## PaIn2Cl6 (space group P21/c, no. 14)
r2SCAN+rVV10 results
electron mass (along a): 20 m_e
electron mass (along b): 28 m_e

## terbium metaborate (space group Pbcn, no. 60)
DFT-r2SCAN results
density: 4.88 g/cm³

## Fr2TlSbI6 (space group Fm-3m)
r2SCAN+rVV10 results
mean electron mass: 0.22 electron masses

## In5Ag3La2 (space group Cmc21, no. 36)
DFT-r2SCAN results
mean Bader basin volume (La): 24.1 Å³
mean Bader basin volume (Ag): 23.6 Å³
mean Bader basin volume (In): 25.0 Å³